Simulation summary

Formula  System  Method  Remark  Result
amorphous indium zinc oxide with an atomic In:Zn ratio of 1:5  Zn atom (neighbours O at 1.96, 1.98, 2.01 and 2.12 Å; H at 1.76 Å; nearest metal Zn at 2.68 Å; 1.76 Å from the defect) at interstitial H (charge 0; as H on metal; nearest metals Zn at 1.7 Å, Zn at 1.8 Å, Zn at 2.9 Å, Zn at 3.2 Å and Zn at 3.2 Å)  HSE06 on r2SCAN geometries  a learned potential made the glass; this form is never the stable one in HSE06  atomic s spin population ρs in the PAW sphere -0.010 electrons; α minus β p-electron population in the atom's PAW sphere 0.000 electrons; local d spin magnetization in the PAW sphere 0.063 electrons
InGaZnO4 in a low-density amorphous state at 5.24 g/cm³  O atom (neighbours Ga at 1.85 Å (which has 3 O), Zn at 2.02 Å (4 O), In at 2.03 Å (4 O); 3.4 Å from the defect) at an O vacancy (charge +1; the missing O was bonded to 2 In, 1 Ga and 1 Zn; nearest metals Ga at 1.8 Å, Zn at 2.3 Å, In at 2.4 Å, In at 3.1 Å and Ga at 3.7 Å)  r2SCAN  a learned potential made the glass; this form is never the stable one in HSE06  atomic s spin population ρs in the PAW sphere 0.007 electrons; α minus β p-electron population in the atom's PAW sphere 0.038 electrons
amorphous In-Zn oxide (In:Zn = 1:3)  In atom (neighbours O at 2.05, 2.07, 2.12, 2.28 and 2.29 Å; nearest metal Zn at 3.07 Å; 4.7 Å from the defect) at an O vacancy (charge +1; the missing O was bonded to 4 Zn; nearest metals Zn at 1.7 Å, Zn at 2.0 Å, Zn at 2.4 Å, Zn at 2.5 Å and Zn at 3.4 Å)  HSE06 on r2SCAN geometries  a learned potential made the glass; this form is never the stable one in HSE06  atomic s spin population ρs in the PAW sphere 0.005 electrons; α minus β p-electron population in the atom's PAW sphere 0.004 electrons; local d spin magnetization in the PAW sphere 0.001 electrons
amorphous indium zinc oxide with an atomic In:Zn ratio of 2:1  In atom (neighbours O at 2.12, 2.14, 2.16 and 2.20 Å; nearest metal Zn at 2.88 Å; 2.07 Å from the defect) with the most spin in its sphere at an O vacancy (charge +1; the missing O was bonded to 1 In and 2 Zn; nearest metals Zn at 1.8 Å, In at 2.1 Å, Zn at 2.5 Å, In at 3.5 Å and In at 3.5 Å)  LAK on r2SCAN geometries  a learned potential made the glass; this form is never the stable one in HSE06  atomic s spin population ρs in the PAW sphere 0.080 electrons; α minus β p-electron population in the atom's PAW sphere 0.093 electrons; local d spin magnetization in the PAW sphere 0.007 electrons
amorphous indium gallium oxide with an atomic In:Ga ratio of 1:5  In atom (neighbours O at 2.08, 2.10, 2.15, 2.23 and 2.25 Å; nearest metal Ga at 3.08 Å; 3.14 Å from the defect) at interstitial H (charge 0; as H on metal; nearest metals Ga at 2.2 Å, Ga at 2.9 Å, In at 3.1 Å, Ga at 3.3 Å and Ga at 3.3 Å)  LAK on r2SCAN geometries  a learned potential made the glass; the structure isn't a minimum in HSE06; this form is never the stable one in HSE06  atomic s spin population ρs in the PAW sphere -0.001 electrons; α minus β p-electron population in the atom's PAW sphere -0.001 electrons; local d spin magnetization in the PAW sphere 0.000 electrons
amorphous indium gallium oxide with an atomic In:Ga ratio of 3:1  In atom (neighbours O at 2.08, 2.12, 2.23, 2.26, 2.27 and 2.31 Å; nearest metal In at 3.21 Å; 5.44 Å from the defect) at an O vacancy (charge +1; the missing O was bonded to 3 In and 1 Ga; nearest metals In at 2.1 Å, In at 2.1 Å, Ga at 2.4 Å, In at 2.6 Å and In at 3.6 Å)  r2SCAN  a learned potential made the glass; it may ionize in a larger cell; this form is never the stable one in HSE06  atomic s spin population ρs in the PAW sphere 0.003 electrons; α minus β p-electron population in the atom's PAW sphere 0.001 electrons; local d spin magnetization in the PAW sphere 0.000 electrons
amorphous indium gallium oxide with an atomic In:Ga ratio of 2:1  Ga atom (neighbours O at 1.82, 1.84, 1.84 and 1.88 Å; nearest metal In at 3.05 Å; 4.82 Å from the defect) at an O vacancy (charge +1; the missing O was bonded to 2 In and 2 Ga; nearest metals Ga at 1.8 Å, Ga at 1.9 Å, In at 2.6 Å, In at 2.9 Å and Ga at 3.4 Å)  LAK on r2SCAN geometries  a learned potential made the glass; this form is never the stable one in HSE06  atomic s spin population ρs in the PAW sphere 0.004 electrons; α minus β p-electron population in the atom's PAW sphere 0.005 electrons; local d spin magnetization in the PAW sphere 0.001 electrons
amorphous Ga-Zn oxide (Ga:Zn = 5:1)  Ga atom (neighbours O at 1.81, 1.83 and 1.86 Å; nearest metal Ga at 2.76 Å; 1.86 Å from the defect) at an O vacancy (charge +1; the missing O was bonded to 3 Ga; nearest metals Ga at 1.5 Å, Ga at 1.9 Å, Ga at 2.2 Å, Ga at 3.2 Å and Ga at 3.6 Å)  LAK on r2SCAN geometries  a learned potential made the glass; this form is never the stable one in HSE06  atomic s spin population ρs in the PAW sphere 0.049 electrons; α minus β p-electron population in the atom's PAW sphere 0.077 electrons; local d spin magnetization in the PAW sphere 0.016 electrons
amorphous mixed oxide of indium, gallium and zinc in the atomic proportions 1:1:2  Ga atom (neighbours O at 1.83, 1.85, 1.86 and 1.94 Å; nearest metal Zn at 2.87 Å; 4.58 Å from the defect) at an O vacancy (charge +1; the missing O was bonded to 1 In, 1 Ga and 2 Zn; nearest metals Zn at 1.8 Å, Ga at 1.9 Å, In at 2.2 Å, Zn at 2.4 Å and In at 3.4 Å)  HSE06 on r2SCAN geometries  a learned potential made the glass; it may ionize in a larger cell; this form is never the stable one in HSE06  atomic s spin population ρs in the PAW sphere 0.005 electrons; α minus β p-electron population in the atom's PAW sphere 0.004 electrons; local d spin magnetization in the PAW sphere 0.000 electrons
amorphous gallium zinc oxide with an atomic Ga:Zn ratio of 1:2  Zn atom (neighbours O at 1.94, 1.95, 2.01 and 2.09 Å; nearest metal Zn at 2.85 Å; 4.9 Å from the defect) at an O vacancy (charge +1; the missing O was bonded to 1 Ga and 2 Zn; nearest metals Ga at 1.9 Å, Zn at 2.2 Å, Zn at 2.3 Å, Zn at 3.3 Å and Zn at 3.4 Å)  r2SCAN  a learned potential made the glass; this form is never the stable one in HSE06  atomic s spin population ρs in the PAW sphere 0.003 electrons; α minus β p-electron population in the atom's PAW sphere 0.003 electrons; local d spin magnetization in the PAW sphere 0.002 electrons
amorphous In-Ga-Zn oxide (In:Ga:Zn = 3:1:2)  Ga atom (neighbours O at 1.85, 1.87 and 1.89 Å; nearest metal Zn at 2.89 Å; 1.78 Å from the defect) with the most spin in its sphere at an O vacancy holding one H (charge 0; as H on metal; the missing O was bonded to 3 In and 1 Ga; nearest metals Zn at 1.7 Å, Ga at 1.8 Å, In at 2.5 Å, Zn at 2.9 Å and Zn at 3.5 Å)  HSE06 on r2SCAN geometries  a learned potential made the glass; this form is never the stable one in HSE06  atomic s spin population ρs in the PAW sphere 0.085 electrons; α minus β p-electron population in the atom's PAW sphere 0.097 electrons; local d spin magnetization in the PAW sphere 0.013 electrons
amorphous In-Ga-Zn oxide (In:Ga:Zn = 3:1:1)  In atom (neighbours O at 2.09, 2.09, 2.10, 2.16 and 2.21 Å; nearest metal Zn at 3.09 Å; 4.26 Å from the defect) at an O vacancy holding one H (charge 0; as H on metal; the missing O was bonded to 2 In, 1 Ga and 1 Zn; nearest metals In at 2.0 Å, In at 2.1 Å, In at 2.5 Å, Zn at 2.6 Å and Ga at 3.2 Å)  r2SCAN  a learned potential made the glass; this form is never the stable one in HSE06  atomic s spin population ρs in the PAW sphere 0.001 electrons; α minus β p-electron population in the atom's PAW sphere 0.001 electrons; local d spin magnetization in the PAW sphere 0.001 electrons
amorphous indium gallium oxide with an atomic In:Ga ratio of 1:1  In atom (neighbours O at 2.07, 2.10, 2.15, 2.21 and 2.21 Å; nearest metal Ga at 3.15 Å; 2.45 Å from the defect) at an O vacancy (charge +1; the missing O was bonded to 3 In and 1 Ga; nearest metals Ga at 2.1 Å, In at 2.1 Å, In at 2.3 Å, In at 2.5 Å and Ga at 3.3 Å)  HSE06 on r2SCAN geometries  a learned potential made the glass; this form is never the stable one in HSE06  atomic s spin population ρs in the PAW sphere 0.008 electrons; α minus β p-electron population in the atom's PAW sphere 0.001 electrons; local d spin magnetization in the PAW sphere 0.001 electrons
amorphous In-Ga-Zn oxide (In:Ga:Zn = 1:4:1)  Ga atom (neighbours O at 1.86, 1.86, 1.86 and 2.02 Å; nearest metal Zn at 2.75 Å; 1.96 Å from the defect) at an O vacancy (charge +1; the missing O was bonded to 3 Ga and 1 Zn; nearest metals Ga at 1.7 Å, Ga at 2.0 Å, Ga at 2.4 Å, Zn at 2.6 Å and Ga at 3.6 Å)  LAK on r2SCAN geometries  a learned potential made the glass; this form is never the stable one in HSE06  atomic s spin population ρs in the PAW sphere 0.014 electrons; α minus β p-electron population in the atom's PAW sphere 0.021 electrons; local d spin magnetization in the PAW sphere 0.011 electrons
amorphous mixed oxide of indium, gallium and zinc in the atomic proportions 3:2:1  In atom (neighbours O at 2.08, 2.15, 2.15, 2.27 and 2.55 Å; nearest metal Zn at 3.13 Å; 2.15 Å from the defect) with the most spin in its sphere at an O vacancy (charge +1; the missing O was bonded to 2 In and 2 Ga; nearest metals In at 2.1 Å, Ga at 2.3 Å, In at 2.3 Å, Ga at 2.4 Å and In at 3.0 Å)  LAK on r2SCAN geometries  a learned potential made the glass; it may ionize in a larger cell; this form is never the stable one in HSE06  atomic s spin population ρs in the PAW sphere 0.124 electrons; α minus β p-electron population in the atom's PAW sphere 0.063 electrons; local d spin magnetization in the PAW sphere 0.001 electrons
amorphous In-Zn oxide (In:Zn = 1:2)  In atom (neighbours O at 2.12, 2.12, 2.18 and 2.30 Å; nearest metal Zn at 3.00 Å; 2.17 Å from the defect) with the most spin in its sphere at an O vacancy (charge +1; the missing O was bonded to 1 In and 3 Zn; nearest metals In at 2.2 Å, Zn at 2.4 Å, Zn at 2.5 Å, Zn at 2.6 Å and Zn at 3.3 Å)  r2SCAN  a learned potential made the glass; the structure isn't a minimum in HSE06; it may ionize in a larger cell; this form is never the stable one in HSE06  atomic s spin population ρs in the PAW sphere 0.116 electrons; α minus β p-electron population in the atom's PAW sphere 0.078 electrons; local d spin magnetization in the PAW sphere 0.003 electrons